Simulation summary

At the PBEsol+DMFT level, MnFe5CoGe (P2/m) (+2% biaxial strain in the (100) plane) shows a largest long-lived d-shell local moment in the paramagnetic state of 3.101 μB and a max. instantaneous d moment of 3.374 μB. At the PBEsol+DMFT level, YCrPd6 (P4/mmm) (remark: not the ground state) shows a largest long-lived d-shell local moment in the paramagnetic state of 4.138 μB and a max. instantaneous d moment of 4.260 μB. According to PBEsol+DMFT, Mg2ScNi9 (R-3m) (+2% biaxial strain in the (0001) plane, other dimensions held) has a largest long-lived d-shell local moment in the paramagnetic state of 0.183 μB, a max. instantaneous d moment of 1.003 μB and an effective mass enhancement of 1.810. At the PBEsol+DMFT level, ZrVFe2Ir2Ga2 (P-4m2) shows a largest long-lived d-shell local moment in the paramagnetic state of 0.685 μB, a max. instantaneous d moment of 1.828 μB and an effective mass enhancement of 1.926.